Simulation summary

amorphous multicomponent oxide with In, Ga and Zn cations in a mole ratio of 5:1:6, O atom (bonded to 2 In and 2 Zn; 3.06 Å from the defect) at an O vacancy holding one H (charge +1; as H on metal; the missing O was bonded to 4 Zn; nearest metals Zn at 1.9 Å, Zn at 1.9 Å, Zn at 1.9 Å, Zn at 2.2 Å and Ga at 3.4 Å) / r²SCAN (remark: such values missed their lab check; a learned potential made the glass; the sign means little, as η is near 1) / ¹⁷O quadrupolar coupling constant C_Q: -1.34 MHz / EFG tensor asymmetry: 0.93
zinc-blende GaSb [F-43m], Ga on Sb's site next to a vacancy of Sb, charge -1, atom: Sb with 4 Ga at 2.65 to 2.68 Å, 4.3 Å from the defect / PBEsol ΔSCF on r²SCAN geometries (remark: such values missed their lab check, which had only other elements; one k-point can split like atoms by about 0.3 eV) / Sb 3d core-level binding energy shift from the defect-free crystal: -0.28 eV
a-GeS2, reaction Ge-S + NH3 → Ge-NH2 + H-S of one molecule with one Ge-S bond, at the bond with the lowest TS energy found / PBE0-D3(BJ) on r²SCAN+rVV10 geometries (remark: barely checked against measurements; a learned potential made the glass; probably about 0.2 eV too low, to judge by coupled cluster on molecules; the attacked bond doesn't fully break) / activation energy relative to the molecule's lowest-energy state next to the bond: 1.75 eV
elemental silicon (Si), Au_{Si}–Sb_{Si} complex, charge -1, spin 1/2, about Cs symmetry, nucleus: Sb with 3 Si at 2.53 Å and 1 Au at 2.64 Å, part of the defect, 2.64 Å from the atom with the most spin / PBEsol on HSE06 geometries (remark: the isotropic part lacks core polarization; in a test radical the isotropic part was over 25% off the all-electron value) / ¹²¹Sb isotropic hyperfine parameter a: -61.3 MHz / axial hyperfine parameter b of ¹²¹Sb (A∥ = A_iso + 2b): -1.83 MHz
amorphous oxide of Ga and Zn in the atomic ratio 1:2, Zn atom (bonded to 4 O; 3.95 Å from the defect) at interstitial H (charge -1; as a hydroxyl; nearest metals Zn at 2.4 Å, Ga at 2.6 Å, Zn at 2.6 Å, Ga at 2.6 Å and Zn at 3.0 Å) / LAK on r²SCAN geometries (remark: such values missed their lab check; a learned potential made the glass; metals trap two of the electrons, and in HSE06 such forms are almost never as stable as charge +1) / QCC C_Q for Zn-67: -37.3 MHz
Al3Ir [P63/mmc], free-standing 0.46 nm thick (10-10) film, 4 atomic layers, both faces Al-terminated / r²SCAN (remark: not checked against measurements; partly reconstructed from the ideal cut) / excess energy with respect to bulk at 0 K with metallic aluminum as the reference for surplus atoms: 0.628 eV per atom / nominal-area surface energy γ (0 K, excess atoms at the chemical potential of bulk Al metal): 1.52 J m-2
amorphous InGaZnO4 (cooled at 3 K/ps), In atom (bonded to 6 O; 3.65 Å from the defect) at an O vacancy with one H 2.3 Å away (charge -1; as H on metal; the missing O was bonded to 2 In and 1 Ga; the metals nearest to the vacant site are Ga at 1.4 Å, In at 1.8 Å, In at 2.2 Å, Ga at 3.3 Å and Zn at 3.5 Å) / LAK on r²SCAN geometries (remark: such values missed their lab check, which had only other elements; a learned potential made the glass; metals trap two of the electrons, and in HSE06 such forms are almost never as stable as charge +1) / ¹¹⁵In NMR quadrupolar coupling parameter C_Q: 225 MHz
SiI2CH2CHCH2 on Co/Si-terminated CoSi2(110) / optB88-vdW//rev-vdW-DF2 (remark: the same calculation in rev-vdW-DF2 missed its lab check; some starts fell apart, so it may be short-lived) / ΔE_f [CH4(g)/SiH4(g)/HI(g)/H2(g) reference]: -1.06 eV
amorphous multicomponent oxide with In, Ga and Zn cations in a mole ratio of 2:3:1, O atom (bonded to 2 Ga and 1 Zn; 3.29 Å from the defect) at an O vacancy holding one H (charge +1; as H on metal; the missing O was bonded to 3 In and 1 Ga; nearest metals In at 2.3 Å, In at 2.4 Å, Ga at 2.4 Å, In at 2.5 Å and Ga at 2.8 Å) / r²SCAN (remark: not checked against measurements; a learned potential made the glass; without the cell's charged background, about 0.2 eV higher per unit of positive charge; with the core hole its sign may differ) / O 1s binding energy shift in the initial-state approximation, relative to the O mean in the pristine film: 0.03 eV / initial-state oxygen 1s core-electron binding energy minus that of the same atom without the defect: 0.21 eV
Si0.5Ge0.5(100) surface with OH on the Si atom and H on the Ge atom of every dimer, on alternating sides of the dimer row, etch step (*GeH)(*Si)2Si(OH) + H2O(g) + H2O(g) → (*GeH)(*Si)Si(OH)2 + *SiH + H2O(g) (H2O breaking the Si-Si back bond, with a second H2O as the proton's relay), scission of the 2.36 Å bond at the Si center initially coordinated by one O (1.66 Å), two Si (2.35, 2.36 Å) and one Ge (2.47 Å), 1.22 nm² cell / r²SCAN+rVV10 (remark: its k-points omit Γ, so the gap may be too wide; one random arrangement of the alloy) / vacuum-referenced highest occupied eigenvalue of the slab prior to the step: -4.73 eV / pre-reaction lowest unoccupied energy level of the slab with respect to vacuum: -3.24 eV / top of the slab's occupied states relative to vacuum at the end of the step, with any evolved gas removed: -4.74 eV
the reaction cyclo[CCHCH2CHCCHCH2CH]* → cyclo[CCCH2CHCCHCH2CH]* + H* on Pt(111) / r²SCAN+rVV10//rev-vdW-DF2 (remark: the same calculation in rev-vdW-DF2 missed its lab check) / E_TS − E_IS, with the adsorbed reactant as initial state: 0.94 eV
hydrogenated amorphous silicon, with 10% H (modelled as H12Si108), reaction Si-H + H2S → Si-SH + H2 of one molecule with one Si-H bond, at one 1.5 Å bond picked for a low product, with the attacked Si bonded to 1 H and 3 Si, and the leaving H to 1 Si / PBE0-D3(BJ) on r²SCAN+rVV10 geometries (remark: the same calculation in r2SCAN+rVV10 missed its lab check on reaction energies; a learned potential made the glass; some cells of the glass have a lower form) / reaction energy ΔE (from the isolated molecule and bare glass, byproduct released as gas, negative if favorable): -0.76 eV
aluminium nitride (AlN), B_{Al}–Y_{Al} complex, charge +1, spin 1/2, about Cs symmetry, nucleus: B with 3 N at 1.46 to 1.53 Å, part of the defect, 2.82 Å from the atom with the most spin / HSE06 (remark: in a test radical the isotropic part was over 25% off the all-electron value) / a_iso(¹¹B): 1.10 MHz / ¹¹B anisotropic hyperfine constant b (A∥ = a + 2b): 0.64 MHz
monoclinic HfO2 [P21/c], Sn on Hf's site next to interstitial H, net spin 1 μB at charge -2 and 0 μB at charge -3 / HSE06 + one-dimensional multiphonon theory (remark: one charge is never the lowest (negative U); the pair isn't bound at some charges; such values missed their lab check badly, and real capture can be far faster) / direct non-radiative multiphonon capture cross-section for electrons at room temperature, defect initially in charge state -2: 2e-18 cm² / direct non-radiative multiphonon capture cross-section for electrons at 150 K, defect initially in charge state -2: 1.4e-19 cm² / direct non-radiative multiphonon capture cross-section for electrons at 450 K, defect initially in charge state -2: 6.3e-18 cm² / C_n (300 K, direct multiphonon capture, defect charge q = -2 before capture): 1.8e-11 cm³/s / thermal activation energy of σ_n near 300 K, electron capture at q = -2: 0.08 eV
tetragonal (P42/nmc) ZrO2 with Si on 6.25% of the cation sites and Sn on 6.25% of the cation sites, stress-free, one quasi-random Zr28Si2Sn2O64 cell / LDA (remark: the same calculation in r2SCAN+rVV10 missed its lab check; the monoclinic phase is strongly distorted; a more distorted form of the stress-free monoclinic phase is lower) / energy referenced to the monoclinic P2_1/c phase: -32.4 meV per formula unit
reaction Hf(MeCp)* → Hf* + (MeCp)* on Hf/N-terminated HfN(100) / rev-vdW-DF2 (remark: this method puts whole depositions too far uphill) / reaction energy with each species adsorbed separately: 1.17 eV